Calculated properties

Sc6CuAuIn4 (I4/mmm) by PBEsol (remark: without LO-TO splitting) => highest optical phonon frequency at Γ 249 cm^-1
SrPbO3 (R-3), in the unit cell of BaPbO3 by PBEsol (remark: without LO-TO splitting) => highest optical phonon frequency at Γ 475 cm^-1
CsKRbIrH6 (F-43m) by B1WC => calculated bandgap energy 4.4 eV
HfNbV4 (F-43m) by HSE12s (remark: without LO-TO splitting) => highest optical phonon frequency at Γ 232 cm^-1